Calculated properties

r²SCAN+U predicts that orthorhombic Fe2ScOsO8 (iron scandium osmium oxide) in Cmmm has an average atomic basin volume of iron from Bader analysis of 7.7 Å^3, an average atomic basin volume of scandium from Bader analysis of 8.3 Å^3, an average atomic basin volume of osmium from Bader analysis of 9.4 Å^3 and an average atomic basin volume of oxygen from Bader analysis of 12.3 Å^3.

r2SCAN predicts that tetragonal BaEuAg2Se2F2 in P4mm has a net magnetization of 0.88 μB per atom.

r²SCAN+rVV10 gives monoclinic C42H22N8O2 in C2 a calculated minimum direct energy gap of 0.80 eV.

r²SCAN shifted to the HSE06 gap gives orthorhombic Sr2PN3 in Cmcm a static refractive index n(0) of 2.12, a high-frequency relative permittivity of 4.49, an index of refraction at 589 nm of 2.19, a birefringence Δn at long wavelengths of 0.062, a refractive-index anisotropy at 589 nm of 0.085 and an Abbe's number of 21.